Calculated properties

r²SCAN + T-matrix and Boltzmann transport run on 3C-carborundum [F-43m], substitutional Fe impurity at the C site (Fe(C)), charge state +3, 3 unpaired electrons, off-site Fe resembling a vacancy-interstitial pair, free-carrier scattering neglected (remark: this method missed its lab check on dopants that give free carriers; the defect's scattering is probably a little low; leaves out scattering by the defect's spin or reorientation; may not be converged in the phonon mesh; rough, as it's largely extrapolated to long waves) finished: 300 K lattice thermal conductivity at a defect density of 1E21 cm-3 = 71.6 W m⁻¹ K⁻¹